Calculated properties

## InGaZnO₄ in the amorphous state, Ga atom (bonded to 5 O; 3.18 Å from the defect) at interstitial H (charge -1; as H on metal; nearest metals Ga at 1.6 Å, In at 2.5 Å, In at 2.8 Å, In at 3.1 Å and Ga at 3.2 Å)
r2SCAN results
remark: not checked against measurements; a learned potential made the glass; usually not the lowest form at this charge; without the cell's charged background, about 0.2 eV higher per unit of positive charge; with the core hole its sign may differ
initial-state gallium 1s core-electron binding energy minus its mean value in the film without defects: -0.13 eV
change in the atom's initial-state Ga 1s binding energy on introducing the defect: -0.03 eV

## bare silicon (001) wafer surface, 2×1 reconstructed, reaction GeH4(g) → GeH3* + H* (dissociative adsorption; GeH3 goes to the P atom and H to the Si atom) at the two atoms of one dimer (bare Si and bare P), 2.36 nm² slab cell
r2SCAN+rVV10 results
remark: this method missed its lab check on barriers
energy barrier measured from the adsorbed state: 0.32 eV
ΔE‡ measured from the infinitely separated reactants: 0.16 eV
reverse barrier: 1.76 eV
overall barrier height, largest energy difference between any state and a later, higher one: 0.32 eV

## single In atom on unsupported single-vacancy (SV) graphene, one C removed and the 3 vacancy-edge atoms exchanged for N
HSE06+rVV10 on r2SCAN+rVV10 geometries results
remark: the same calculation in r2SCAN+rVV10 missed its lab check
binding strength at the deepest site, measured from the isolated atom (positive if bound): 3.94 eV
saddle-point energy for passing through, measured from the free-atom limit: 1.35 eV
ΔE at the most stable site, relative to an adatom on the defect-free sheet: -3.00 eV
ETS for penetration vs. adatom on the pristine sheet: 2.29 eV

## an isolated pair of neutral Lu and Hf atoms, lowest electronic state found, positive if the Hf end is positive
scalar-relativistic r2SCAN results
dipole moment function μ(R) at R = 0.4 Å: -0.21 D
dipole moment function μ(R) at R = 0.45 Å: -0.49 D
dipole moment function μ(R) at R = 0.5 Å: 0.33 D
dipole moment function μ(R) at R = 0.6 Å: 0.09 D
dipole moment function μ(R) at R = 0.7 Å: -0.25 D
dipole moment function μ(R) at R = 0.8 Å: 0.05 D

## Nd-doped zinc-blende AlN (16.7% of cations replaced), no applied stress, one SQS realization with cell contents Al₄₀Nd₈N₄₈
r2SCAN results
remark: not checked against measurements
energy relative to the wurtzite phase: 64.9 meV per formula unit

## zinc-blende BAs, Mo substituting for B
DD-RSH-CAM results
remark: less sure for a partly filled d or f shell
(+/0) defect level above the top of the valence band: 0.65 eV
donor ionization energy (+/0): 1.15 eV
acceptor ionization energy (0/-): 1.27 eV
(0/-) defect level below the bottom of the conduction band: 0.53 eV

## amorphous 1:2:1 indium-gallium-zinc oxide, O atom (bonded to 2 In, 1 Ga and 1 Zn; 3.15 Å from the defect) at an O vacancy holding one H (charge -1; as H on metal; the missing O was bonded to 1 In, 1 Ga and 1 Zn; nearest metals Ga at 1.7 Å, In at 2.1 Å, Zn at 2.5 Å, Ga at 2.9 Å and Ga at 3.1 Å)
r2SCAN results
remark: not checked against measurements; a learned potential made the glass; it may ionize in a larger cell; metals trap two of the electrons, and in HSE06 such forms are almost never as stable as charge +1; without the cell's charged background, about 0.2 eV higher per unit of positive charge; with the core hole its sign may differ
initial-state oxygen 1s core-electron binding energy minus its mean value in the film without defects: 0.07 eV
change in the atom's initial-state O 1s binding energy on introducing the defect: -0.18 eV

## scission of the Si-N bond of Si(NHSiH₃)(OH)₂-NHSiH₃ (a Si3N4 model cluster) by HF₂⁻ in aqueous solution, 3 additional explicit H₂O, etchant at 1 mol L⁻¹, associative reaction path
PBE0-D3(BJ)/SMD//B3LYP-D4 results
remark: this method missed its lab check
Gibbs free energy of the reactant complex relative to the separated reactants at 25 °C: 7.7 kJ mol⁻¹
Gibbs free energy of the first transition state (Si-F bond formation) relative to the separated reactants at 25 °C: 58.8 kJ mol⁻¹
Gibbs free energy change for forming the intermediate adduct from the separated reactants at 25 °C: 10.3 kJ mol⁻¹
Gibbs free energy of TS2 (Si–N bond cleavage) relative to the separated reactants at 25 °C: 15.6 kJ mol⁻¹
Gibbs energy ΔG of the post-reactive complex relative to the reactants at infinite separation (25 °C): -14.1 kJ mol⁻¹

## amorphous In-Ga oxide (In:Ga = 1:1), In atom (bonded to 5 O at 2.06 to 2.19 Å), defect-free, quenched sample 4
LAK on r2SCAN geometries results
remark: such values missed their lab check, which had only other elements; a learned potential made the glass
¹¹⁵In quadrupole coupling C_Q (eQV_zz/h): 258 MHz

## amorphous 4:2:3 indium-gallium-zinc oxide, In atom (bonded to 5 O; 2.97 Å from the defect) at an O vacancy (charge 0; the missing O was bonded to 1 In and 2 Ga; nearest metals Ga at 1.5 Å, In at 1.7 Å, Ga at 2.9 Å, In at 3.0 Å and Zn at 3.2 Å)
r2SCAN results
remark: not checked against measurements; a learned potential made the glass; with the core hole its sign may differ
initial-state indium 1s core-electron binding energy minus its mean value in the film without defects: -0.08 eV
change in the atom's initial-state In 1s binding energy on introducing the defect: 0.00 eV

## interstitial W in amorphous Cu₅₀Ta₅₀, relaxed from the largest voids, site-averaged
PBEsol on r2SCAN geometries results
remark: the same calculation in r2SCAN missed its lab check; a learned potential made the glass; single hops understate the barrier to diffusion
Em of the easiest single hop: 1.26 eV

## gas-phase ion-pair formation e⁻ + GaMe2(NH2) → GaMe(NH2)⁺ + CH3⁻ + e⁻
r2SCAN-D4//ωB97X-D3(BJ) results
remark: not checked against measurements
thermodynamic threshold energy at 0 K: 9.53 eV